r2SCAN+rVV10 predicts that PdGaF$_{7}$ [#20] has a mass per unit volume of 5.00 g/cm³, an energy relative to competing phases of 35 meV atom⁻¹ and a cohesive energy of 3.57 eV atom⁻¹. GGA-PBEsol predicts that MgVMo$_{3}$N$_{6}$ [#182] has a mass per unit volume of 6.86 g/cm³, an energy relative to competing phases of 38 meV atom⁻¹ and a total density of states (TDOS) at E$_{F}$ of 0.45 per eV per atom. r2SCAN+U gives CoMnIn2O6 [Pm] a mass per unit volume of 6.35 g/cm³, an energy relative to competing phases of 88 meV atom⁻¹ and a total density of states (TDOS) at E$_{F}$ of 0.07 per eV per atom. r2SCAN+U+rVV10 predicts that copper(I) vanadate [#121] has a mass per unit volume of 5.47 g/cm³. r2SCAN+rVV10 gives luzonite-type InGa$_{3}$As$_{4}$ a mass per unit volume of 5.43 g/cm³, an energy relative to competing phases of 20 meV atom⁻¹ and a cohesive energy of 3.40 eV atom⁻¹. r²SCAN gives Sc$_{2}$W$_{2}$C$_{3}$ [#12] (no spin) a mass per unit volume of 9.05 g/cm³, a cohesive energy of 7.20 eV atom⁻¹ and a total density of states (TDOS) at E$_{F}$ of 0.277 per eV per atom. r2SCAN+rVV10 predicts that MgAlSb [#63] has a mass per unit volume of 3.47 g/cm³, an energy relative to competing phases of 195 meV atom⁻¹, a cohesive energy of 2.92 eV atom⁻¹ and a total density of states (TDOS) at E$_{F}$ of 0.06 per eV per atom. r2SCAN+U gives Ni$_{3}$Fe$_{8}$TeO$_{18}$ [#7] a mass per unit volume of 5.59 g/cm³ and an energy relative to competing phases of 36 meV atom⁻¹. SCAN gives SrScZrAs$_{3}$ [#11] a mass per unit volume of 5.31 g/cm³ and a total density of states (TDOS) at E$_{F}$ of 0.14 per eV per atom. r2SCAN+rVV10 gives NiBSb$_{2}$ [#139] a mass per unit volume of 7.18 g/cm³, an energy relative to competing phases of 257 meV atom⁻¹, a cohesive energy of 4.10 eV atom⁻¹ and a total density of states (TDOS) at E$_{F}$ of 0.36 per eV per atom. r²SCAN predicts that Sr3Nb2CS4 [Cmmm] has a mass per unit volume of 3.91 g/cm³, an energy relative to competing phases of 479 meV atom⁻¹, a cohesive energy of 5.15 eV atom⁻¹ and a total density of states (TDOS) at E$_{F}$ of 0.28 per eV per atom. r²SCAN gives Mg$_{4}$HfPd$_{15}$ [#123] a mass per unit volume of 10.13 g/cm³, an energy relative to competing phases of 9 meV atom⁻¹, a cohesive energy of 4.29 eV atom⁻¹ and a total density of states (TDOS) at E$_{F}$ of 0.79 per eV per atom. r2SCAN+rVV10 predicts that AuCrGeTe$_{5}$ [#6] has a mass per unit volume of 7.18 g/cm³, a cohesive energy of 3.20 eV atom⁻¹ and a total density of states (TDOS) at E$_{F}$ of 0.143 per eV per atom. r²SCAN gives Co2Rh [Pnma] a mass per unit volume of 10.12 g/cm³, an energy relative to competing phases of 1 meV atom⁻¹, a cohesive energy of 4.98 eV atom⁻¹ and a total density of states (TDOS) at E$_{F}$ of 0.63 per eV per atom. r2SCAN+U gives LiWO$_{2}$ [#15] a mass per unit volume of 9.39 g/cm³ and an energy relative to competing phases of 247 meV atom⁻¹. r2SCAN+U gives Fe$_{2}$GaVO$_{6}$ [#33] a mass per unit volume of 5.15 g/cm³ and an energy relative to competing phases of 7 meV atom⁻¹. r2SCAN+rVV10 predicts that ZrMnP$_{2}$S [#11] has a mass per unit volume of 4.95 g/cm³, an energy relative to competing phases of 82 meV atom⁻¹, a cohesive energy of 4.98 eV atom⁻¹ and a total density of states (TDOS) at E$_{F}$ of 0.23 per eV per atom. r²SCAN gives Co$_{9}$MnZrTm$_{5}$Si$_{2}$ [P3m1, trigonal] a mass per unit volume of 9.88 g/cm³, an energy relative to competing phases of 64 meV atom⁻¹ and a total density of states (TDOS) at E$_{F}$ of 0.45 per eV per atom. r²SCAN predicts that Hf2GeN4 [Pnma] has a mass per unit volume of 10.25 g/cm³, an energy relative to competing phases of 118 meV atom⁻¹ and a cohesive energy of 6.29 eV atom⁻¹. r²SCAN gives U2TiC2 [C2/m] a mass per unit volume of 13.30 g/cm³, an energy relative to competing phases of 76 meV atom⁻¹, a cohesive energy of 6.64 eV atom⁻¹ and a total density of states (TDOS) at E$_{F}$ of 0.96 per eV per atom. r²SCAN predicts that U3Si [P42/mmc] (no spin) has a mass per unit volume of 15.52 g/cm³, a cohesive energy of 5.22 eV atom⁻¹ and a total density of states (TDOS) at E$_{F}$ of 2.507 per eV per atom. In the lab, U3Si (ε, tetragonal, I4/mcm) shows a density of 15.57 g/cm³ (298 K). r2SCAN+rVV10 predicts that Au$_{2}$HgAs$_{2}$ [#12] has a mass per unit volume of 10.76 g/cm³, a cohesive energy of 2.94 eV atom⁻¹ and a total density of states (TDOS) at E$_{F}$ of 0.039 per eV per atom. r²SCAN predicts that Sr$_{4}$ScO$_{5}$ [#2] has a mass per unit volume of 5.08 g/cm³, an energy relative to competing phases of 121 meV atom⁻¹, a cohesive energy of 5.48 eV atom⁻¹ and a total density of states (TDOS) at E$_{F}$ of 0.18 per eV per atom. r²SCAN predicts that Sr$_{2}$TiGeO$_{6}$ [#225] has a mass per unit volume of 5.68 g/cm³, an energy relative to competing phases of 6 meV atom⁻¹ and a cohesive energy of 5.88 eV atom⁻¹. r²SCAN gives BaNi3Se4 [P-1] a mass per unit volume of 6.02 g/cm³, an energy relative to competing phases of 38 meV atom⁻¹ and a cohesive energy of 4.08 eV atom⁻¹. r2SCAN+rVV10 gives gallia [#36] a mass per unit volume of 4.43 g/cm³, an energy relative to competing phases of 133 meV atom⁻¹ and a cohesive energy of 4.94 eV atom⁻¹. Measurements on Ga2O3 (C2/m) find a cohesive energy of 4.94 eV per atom (heats of formation). Measurements on Ga2O3 (α, R-3c) find a density of 6.44 g/cm³ (X-ray density). r²SCAN gives K2NiAs2 [Cmcm] a mass per unit volume of 3.62 g/cm³, an energy relative to competing phases of -26 meV atom⁻¹ and a cohesive energy of 2.95 eV atom⁻¹. r²SCAN gives Ba3Zn2O5 [P4/mmm] a mass per unit volume of 6.05 g/cm³, an energy relative to competing phases of 304 meV atom⁻¹ and a cohesive energy of 4.40 eV atom⁻¹. r²SCAN gives BaMnSbSe$_{4}$ [#58] a mass per unit volume of 4.60 g/cm³, an energy relative to competing phases of 54 meV atom⁻¹ and a cohesive energy of 3.61 eV atom⁻¹. r2SCAN+rVV10 gives Hf$_{2}$Si$_{3}$Bi$_{2}$ [#59] (no spin) a mass per unit volume of 9.40 g/cm³, a cohesive energy of 5.03 eV atom⁻¹ and a total density of states (TDOS) at E$_{F}$ of 0.384 per eV per atom. r²SCAN predicts that Fe$_{4}$Co$_{3}$Ni [#123] has a mass per unit volume of 8.33 g/cm³, an energy relative to competing phases of 42 meV atom⁻¹, a cohesive energy of 4.84 eV atom⁻¹ and a total density of states (TDOS) at E$_{F}$ of 0.79 per eV per atom. r2SCAN+rVV10 gives AgAsSe3 [Pbca] a mass per unit volume of 5.49 g/cm³, an energy relative to competing phases of 39 meV atom⁻¹ and a cohesive energy of 2.95 eV atom⁻¹.